Simulation summary

| compound | space group | measured | method | result |
|---|---|---|---|---|
| Cs-Pt-Au compound Cs4PtAu2 | Pnma | - | r2SCAN meta-GGA | theoretical density 6.32 g/cm3; E_compound − E_competing phases 29 meV per atom; cohesive energy E_c 2.43 eV atom⁻¹; density of states at the Fermi energy 0.62 per eV per atom |
| chromium titanium nitride CrTi2N3 | Immm | - | r2SCAN meta-GGA | theoretical density 5.65 g/cm3; E_compound − E_competing phases 35 meV per atom; cohesive energy E_c 6.08 eV atom⁻¹; density of states at the Fermi energy 0.34 per eV per atom |
| iron nitride Fe8N | I4/mmm | density 7.41 g/cm³ (α'') | r2SCAN meta-GGA | theoretical density 7.58 g/cm3; E_compound − E_competing phases -27 meV per atom; cohesive energy E_c 4.74 eV atom⁻¹; density of states at the Fermi energy 0.36 per eV per atom |
| pyrite-type nickel diselenide | Pa-3 | density 6.7948 g/cm³ (300 K) | r2SCAN+rVV10 | theoretical density 6.69 g/cm3; cohesive energy E_c 3.78 eV atom⁻¹; density of states at the Fermi energy 0.182 per eV per atom |
| MnRh2O5H | P-6m2 | - | r2SCAN+rVV10 | theoretical density 6.47 g/cm3; cohesive energy E_c 4.81 eV atom⁻¹ |
| gold aluminum silicide Au2Al3Si5 | P2/c | - | r2SCAN meta-GGA | theoretical density 5.32 g/cm3; E_compound − E_competing phases 53 meV per atom; cohesive energy E_c 4.27 eV atom⁻¹; density of states at the Fermi energy 0.15 per eV per atom |
| iron molybdenum oxide Fe3Mo5O12 | P1 | - | r2SCAN+U | theoretical density 6.12 g/cm3; E_compound − E_competing phases 27 meV per atom |
| platinum titanium fluoride PtTiF4 | Pmma | - | r2SCAN+U | theoretical density 5.29 g/cm3; E_compound − E_competing phases 417 meV per atom; density of states at the Fermi energy 0.28 per eV per atom |
| Li3YMn2Zr2N6 | Pc | - | r2SCAN meta-GGA | theoretical density 5.16 g/cm3; E_compound − E_competing phases 112 meV per atom; cohesive energy E_c 5.13 eV atom⁻¹ |
| zinc titanium oxide Zn4TiO5 | Pmn21 | - | r2SCAN+U | theoretical density 5.61 g/cm3; E_compound − E_competing phases 49 meV per atom; density of states at the Fermi energy 0.03 per eV per atom |
| PbNdMgOsO6 | P21 | - | r2SCAN meta-GGA | theoretical density 8.87 g/cm3; E_compound − E_competing phases -8 meV per atom |
| Cu-Sn compound Cu3Sn | Cmcm | Cu3Sn (phase not stated): density 8.9 g/cm³ (298 K) | r2SCAN meta-GGA | theoretical density 9.15 g/cm3; E_compound − E_competing phases 30 meV per atom; cohesive energy E_c 3.71 eV atom⁻¹; density of states at the Fermi energy 0.23 per eV per atom |
| BaLaSbO5 | P21/c | - | r2SCAN meta-GGA | theoretical density 6.23 g/cm3; E_compound − E_competing phases 62 meV per atom; cohesive energy E_c 5.54 eV atom⁻¹ |
| copper chromium selenide CuCr3Se5 | Pna21 | - | r2SCAN meta-GGA | theoretical density 5.69 g/cm3; cohesive energy E_c 3.69 eV atom⁻¹; density of states at the Fermi energy 0.054 per eV per atom |
| SrCa4Si2 | I-4m2 | - | r2SCAN meta-GGA | theoretical density 2.09 g/cm3; E_compound − E_competing phases 20 meV per atom; cohesive energy E_c 3.23 eV atom⁻¹; density of states at the Fermi energy 0.13 per eV per atom |
| Y-Ag-Ga compound Y4AgGa3 | Imm2 | - | r2SCAN meta-GGA | theoretical density 5.78 g/cm3; E_compound − E_competing phases 27 meV per atom; cohesive energy E_c 4.11 eV atom⁻¹; density of states at the Fermi energy 0.53 per eV per atom |
| ordered Ga1.5Al0.5O3 | P63/mcm | - | r2SCAN meta-GGA | theoretical density 5.33 g/cm3; E_compound − E_competing phases 285 meV per atom; cohesive energy E_c 5.02 eV atom⁻¹ |
| Mn3In2Al4Te7Se5 | Pmm2 | - | r2SCAN+rVV10 | theoretical density 4.77 g/cm3; cohesive energy E_c 3.59 eV atom⁻¹ |
| Li2NiCoO4 | C2/c | - | r2SCAN+U | theoretical density 4.99 g/cm3; E_compound − E_competing phases 7 meV per atom |
| NaZnAs | Pnma | - | r2SCAN meta-GGA | theoretical density 4.70 g/cm3; E_compound − E_competing phases 6 meV per atom; cohesive energy E_c 2.34 eV atom⁻¹ |
| Li2NiMn2AlO8 | P212121 | - | r2SCAN+U | theoretical density 4.25 g/cm3; E_compound − E_competing phases 9 meV per atom |
| Zr3O | R-3c | - | r2SCAN meta-GGA | theoretical density 6.68 g/cm3; E_compound − E_competing phases -13 meV per atom; cohesive energy E_c 6.50 eV atom⁻¹; density of states at the Fermi energy 0.34 per eV per atom |
| lithium nickel oxide Li5NiO4 | Pmmn | - | r2SCAN+U | theoretical density 2.77 g/cm3 |
| ZrTaN3 | Pba2 | - | r2SCAN meta-GGA | theoretical density 8.48 g/cm3; E_compound − E_competing phases -23 meV per atom; cohesive energy E_c 7.15 eV atom⁻¹ |